Calculated properties

Compound & Symmetry & Case & Functional & Result \\
\hline
Bi$_2$W$_3$O$_{12}$ & Pca2$_1$, no. 29 & Cl in an interstitial position ($\mathrm{Cl_{i}}$) & the study of a defect (r2SCAN, against HSE06's band edges) & defect formation energy at mid-gap under the most favorable growth conditions 3.51 eV; Cl_i formation energy (E$_F$ at midgap, elemental Cl reference) 2.31 eV \\
pyrochlore scandium digermanate & - & Cl in an interstitial position ($\mathrm{Cl_{i}}$) & the study of a defect (r2SCAN, against HSE06's band edges) & defect formation energy at mid-gap under the most favorable growth conditions 7.90 eV; Cl_i formation energy (E$_F$ at midgap, elemental Cl reference) 6.70 eV \\
Ba$_3$SrC$_6$ & Pm, no. 6 & N substitutional on C ($\mathrm{N_{C}}$) & the study of a defect (r2SCAN+rVV10, against HSE06's band edges) & defect formation energy at mid-gap under the most favorable growth conditions -0.34 eV \\
Co$_4$GeC$_{13}$O$_{13}$ & P$\bar{1}$, no. 2 & B substitutional on C ($\mathrm{B_{C}}$) & the study of a defect (r2SCAN+rVV10, against HSE06's band edges) & defect formation energy at mid-gap under the most favorable growth conditions 2.45 eV \\
Ag$_2$HgSiSeS$_3$ & Cm, no. 8 & H in an interstitial position ($\mathrm{H_{i}}$) & the study of a defect (r2SCAN, against HSE06's band edges) & defect formation energy at mid-gap under the most favorable growth conditions 1.05 eV \\
K$_2$MgZnAs$_2$ & Ibam, no. 72 & vacant K site ($\mathrm{Va_{K}}$) & the study of a defect (r2SCAN+rVV10, against HSE06's band edges) & defect formation energy at mid-gap under the most favorable growth conditions 0.13 eV \\
Hf$_7$TiO$_{16}$ & P1, no. 1 & Ni in an interstitial position ($\mathrm{Ni_{i}}$) & the study of a defect (r2SCAN, against HSE06's band edges) & defect formation energy at mid-gap under the most favorable growth conditions 1.45 eV; Ni_i formation energy (E$_F$ at midgap, elemental Ni reference) 1.45 eV \\
LiCuBeSnS$_4$ & I$\bar{4}$, no. 82 & Ni substitutional on Cu ($\mathrm{Ni_{Cu}}$) & the study of a defect (r2SCAN, against HSE06's band edges) & defect formation energy at mid-gap under the most favorable growth conditions 0.63 eV \\